Calculated properties

compound  space group  system  method  remark  hole mass (harmonic mean over directions) [m_e]  energy relative to the unstrained cell [meV/atom]  uniaxial stress, positive in tension [GPa]
rhombohedral YbOCl  R-3m  -3% uniaxial strain along [11-20], other dimensions held  rev-vdW-DF2  4f levels left out  1.653  8.122  -4.682